Σ87 (11 -7 2)[11-2] symmetric tilt grain boundary in bcc Ta / r2SCAN + Landauer transport (remark: this method missed its lab check; may depend on the cell's size) / specific resistance: 0.760 fΩ m² / mean electron reflection probability: 56.8 % / Landauer conductance per area: 0.7471 ×10¹⁵ S/m²
asymmetric 96° grain boundary (1 -13 4)/(-1 5 5) in C49 ZrSi2 / r2SCAN + Landauer transport (remark: this method missed its lab check on pure metals' clean boundaries; may not be converged) / specific resistance: 3.32 fΩ m² / mean electron reflection probability (incident from the (1 -13 4) grain): 50.6 % / mean electron reflection probability (incident from the (-1 5 5) grain): 55.6 % / Landauer conductance per area: 0.1601 ×10¹⁵ S/m²
the N-terminated rock-salt TiN(111) / C11b MoSi2(110) junction, listed from the bottom up, matched at 7:3 surface cells, strained by up to 0.6%, each crystal's close-packed rows turned from the last one's by 19° / r2SCAN + Landauer transport (remark: this method missed its lab check on sharp joins of pure metals; an idealized interface; sensitive to the cell, as the crystal has few channels) / specific resistance: 11.9 fΩ m² / mean electron reflection probability (incident from the lower TiN): 95.4 % / mean electron reflection probability (incident from the upper MoSi2): 47.2 % / Landauer conductance per area: 0.05990 ×10¹⁵ S/m²
(133) twin boundary in TiSi2 with the C54 structure, with a the shortest axis and c the longest / r2SCAN + Landauer transport (remark: this method missed its lab check on pure metals' clean boundaries) / specific resistance: 1.77 fΩ m² / mean electron reflection probability: 52.4 % / Landauer conductance per area: 0.2963 ×10¹⁵ S/m²
CsCl-type RhAl(110)/14.3 O atoms per nm²/CsCl-type RhAl(110) junction, listed from the bottom up, close-packed rows parallel / r2SCAN + Landauer transport (remark: this method missed its lab check on sharp joins of pure metals; an idealized interface) / specific resistance: 7.94 fΩ m² / mean electron reflection probability: 76.7 % / Landauer conductance per area: 0.09653 ×10¹⁵ S/m²
all-bcc Mo(110)/Nb(110)/Mo(110) junction with 4 atomic layers of Nb, listed from the bottom up, strained by up to 3.1%, close-packed rows parallel / LAK + Landauer transport (remark: the same calculation in r2SCAN missed its lab check on sharp joins of pure metals; an idealized interface) / specific resistance: 0.951 fΩ m² / mean electron reflection probability: 50.7 % / Landauer conductance per area: 0.5331 ×10¹⁵ S/m²
Σ99 (557)[1-10] symmetric tilt grain boundary in fcc Rh / PBEsol + Landauer transport (remark: the same calculation in r2SCAN missed its lab check) / specific resistance: 0.342 fΩ m² / mean electron reflection probability: 43.2 % / Landauer conductance per area: 1.264 ×10¹⁵ S/m²
38.2°[111] (0 1 -1)/(-5 8 -3) ATGB in fcc Ir / r2SCAN + Landauer transport (remark: this method missed its lab check) / specific resistance: 0.716 fΩ m² / mean electron reflection probability (incident from the (0 1 -1) grain): 59.0 % / mean electron reflection probability (incident from the (-5 8 -3) grain): 58.9 % / Landauer conductance per area: 0.8238 ×10¹⁵ S/m²
Σ5 (001) twist grain boundary in bcc Nb / LAK + Landauer transport (remark: the same calculation in r2SCAN missed its lab check) / specific resistance: 0.721 fΩ m² / mean electron reflection probability: 57.9 % / Landauer conductance per area: 0.8028 ×10¹⁵ S/m²
(21-34) twin boundary of HCP Re / r2SCAN + Landauer transport (remark: this method missed its lab check; may not be converged) / specific resistance: 1.11 fΩ m² / mean electron reflection probability: 58.6 % / Landauer conductance per area: 0.5275 ×10¹⁵ S/m²
Σ5 (110)/(7-10)[001] asymmetric tilt grain boundary in bcc W / r2SCAN + Landauer transport (remark: this method missed its lab check) / specific resistance: 1.70 fΩ m² / mean electron reflection probability (incident from the (110) grain): 56.8 % / mean electron reflection probability (incident from the (7-10) grain): 60.9 % / Landauer conductance per area: 0.3467 ×10¹⁵ S/m²
CsCl-type IrAl(110)/7.9 Cl atoms per nm²/CsCl-type IrAl(110) junction, listed from the bottom up, close-packed rows parallel / LAK + Landauer transport (remark: the same calculation in r2SCAN missed its lab check on sharp joins of pure metals; an idealized interface) / specific resistance: 15.2 fΩ m² / mean electron reflection probability: 81.1 % / Landauer conductance per area: 0.05334 ×10¹⁵ S/m²
the (31-42) twin boundary in WC-type TaN / PBEsol + Landauer transport (remark: the same calculation in r2SCAN missed its lab check on pure metals' clean boundaries; a lower structure may exist; sensitive to the cell, as the crystal has few channels) / specific resistance: 58.5 fΩ m² / mean electron reflection probability: 71.7 % / Landauer conductance per area: 0.01226 ×10¹⁵ S/m²
the asymmetric 40.5° grain boundary (5 -14 3)/(-5 -13 6) (Σ23) in L12 Al3Sc / PBEsol + Landauer transport (remark: the same calculation in r2SCAN missed its lab check on pure metals' clean boundaries) / specific resistance: 1.68 fΩ m² / mean electron reflection probability (incident from the (5 -14 3) grain): 49.4 % / mean electron reflection probability (incident from the (-5 -13 6) grain): 49.0 % / Landauer conductance per area: 0.2927 ×10¹⁵ S/m²
asymmetric 52.2° grain boundary (5 -11 3)/(-5 -9 7) (Σ31) in fcc Al / PBEsol + Landauer transport (remark: the same calculation in r2SCAN missed its lab check) / specific resistance: 0.308 fΩ m² / mean electron reflection probability (incident from the (5 -11 3) grain): 32.3 % / mean electron reflection probability (incident from the (-5 -9 7) grain): 30.7 % / Landauer conductance per area: 1.021 ×10¹⁵ S/m²
asymmetric 30.0° tilt grain boundary about [0001], (1 -2 1 0)/(1 -1 0 0) in hcp Ru / LAK + Landauer transport (remark: the same calculation in r2SCAN missed its lab check) / specific resistance: 0.895 fΩ m² / mean electron reflection probability (incident from the (1 -2 1 0) grain): 56.9 % / mean electron reflection probability (incident from the (1 -1 0 0) grain): 55.8 % / Landauer conductance per area: 0.6294 ×10¹⁵ S/m²